When MgNi2O4 (I41/amd) (start: HSE06) is calculated with spin-polarised G₀W₀@HSE06 (with r²SCAN+U's spin-orbit coupling added), the band gap by G0W0 from HSE06 with spin-orbit coupling is 2.21 eV, the splitting of the conduction edge between the spins by G0W0 from HSE06 with spin-orbit coupling is 0.61 eV and the margin from the conduction edge up to the lowest empty d level by G0W0 from HSE06 with spin-orbit coupling is 0.00 eV.